First-principles data

compound, space group, system, theory, remark, result, experimental value
Co4VHf, #216, -, LDA, -, average DOS within approximately ±0.4 eV of the Fermi level 1.644 states/eV per atom; spin polarization around the Fermi energy -0.39 %; maximum local spin moment 0.044 Bohr magnetons, -
D019 Co3Mo (0001), -, 6.0-Å-thick slab, PBEsol, -, total magnetic moment per atom 0.42 μB/atom, -
Sn2ZrF8, C2/m, "sheet, 2 layers", r²SCAN+rVV10, doubtful, effective mass of electrons 2.25 m_e, -
V3WSe8, -, "neutral Se vacancy (site 3 of 4) in a sheet, 36 atoms per supercell", r²SCAN, -, E_vac − E_F 5.39 eV, -
Co8Mn, #139, -, PBEsol+DMFT, -, largest long-lived d-shell local moment in the paramagnetic state 3.122 Bohr magnetons; maximum equal-time d-shell moment 3.418 Bohr magnetons, -
ZnHg2CdTe4, #111, "substitutional Ag impurity at the Zn site, substitution level 1/4", r²SCAN, -, a 6.466 Å; cell parameter along the c axis 6.445 Å; mean distance between the dopant and its 4 nearest neighbours 2.765 Å; change in average atomic volume 0.417 %, -
V2CuF12, #2, -, r²SCAN+D3(BJ), -, cell volume per atom 12.3 Å3/atom, -
Ba2N2At (010), #15, 6.6-Å-thick slab, HSE06, doubtful: it includes the strain energy of another functional's geometry, surface energy 0.32 J/m2, -
Zr2HfC3 (10-10), #164, 11.4-Å-thick slab, HSE06, -, calculated electronic band gap 0.00 eV, -
Ti2CSb, #194, -, PBEsol, without LO-TO splitting, highest phonon wavenumber at q = 0 (without LO–TO splitting) 612 cm-1, -
ZnPdPtSc (100), #119, 6.1-Å-thick slab, PBEsol, -, E_vac − E_F 4.08 eV, -
SnLi4O4, #63, -, PBEsol, -, B_0 78 GPa, -
ZnCd5S2Se4 (10-10), #157, 6.3-Å-thick slab, Stillinger-Weber (force field), -, surface energy 0.85 J/m2, -
B2PSb (11-20), #160, 3.5-Å-thick slab, LDA, -, E_vac − E_VBM 5.51 eV, -
In4Pt3, #166, "substitutional Ga impurity at the In site (7-fold site), substitution level 1/16", PBEsol, -, average DOS within approximately ±0.4 eV of the Fermi level 0.407 states/eV per atom, -
IrLa (10-10), #194, 11.5-Å-thick slab, HSE06, -, calculated electronic band gap 0.00 eV, -
Mg2Zn3Se5, I-4m2, -, WC, -, effective mass of electrons 0.13 m_e, -
BiCa2F (110), #14, 10.6-Å-thick slab, BEEF-vdW, -, electron affinity (EA) 3.34 eV, -
GaAs, P42/mnm, "(100) surface, 6.9 Å film", r²SCAN+D3(BJ), -, surface energy 0.59 J/m2, "GaAs (F-43m): surface energy = 0.76 J/m² ((110) face, fracture surface energy)"
Au2Pd6Pt (100), #12, 16.7-Å-thick slab, BEEF-vdW, -, average DOS within approximately ±0.2 eV of the Fermi level 1.623 states/eV per atom, -
LaFeSi3, I4mm, "(100) surface, 6.2 Å film", HSE06, doubtful: it includes the strain energy of another functional's geometry, surface energy 1.45 J/m2, -
Pt2B, -, "thin (10-11)-oriented layer, approximately 10 Å thick", WC, -, calculated electronic band gap 0.00 eV, -
Ag2Nb2SeS5, Cm, -, SG4, doubtful: it includes the strain energy of another functional's geometry, "E_mix (ref. AgNbSe3 and AgNbS3, both Cmcm) -0.386 meV atom⁻¹", -
Rb2TeO4, #139, "substitutional N impurity at the O site (next to 2 Te), substitution level 1/20", PBEsol, -, substitution energy E_sub 4.56 eV, -
PtCoFe2 (100), #119, 3.6-Å-thick slab, HSE06, -, average DOS within approximately ±0.2 eV of the Fermi level 0.342 states/eV per atom; spin polarization around the Fermi energy -38.35 %; maximum local spin moment 3.328 Bohr magnetons, -
Sc8C2O (110), #12, 11.2-Å-thick slab, r²SCAN, -, E_vac − E_F 3.03 eV, -
Ga4Rh5Fe (110), #123, 6.3-Å-thick slab, AM05, -, calculated electronic band gap 0.00 eV, -
CaSb2F12, #2, -, PET-MAD-S 1.6+D3(BJ) (machine-learned potential), -, B_0 19 GPa, -
RuNiCu8Al2, P3m1, -, HSE06, -, average DOS within approximately ±0.4 eV of the Fermi level 0.350 states/eV per atom, -
Ni7Pd, #225, -, PBEsol+DMFT, -, largest long-lived d-shell local moment in the paramagnetic state 0.400 Bohr magnetons; maximum equal-time d-shell moment 1.045 Bohr magnetons, -
NbCo2Al3, P4/mmm, "Cd substituting for Al (8-fold site), 1 in 12", TM, -, average DOS within approximately ±0.4 eV of the Fermi level 0.510 states/eV per atom, -
Pd8SnAs2, P-1, "(100) surface, 4.5 Å film", BEEF-vdW, doubtful: it includes the strain energy of another functional's geometry, surface energy 1.03 J/m2, -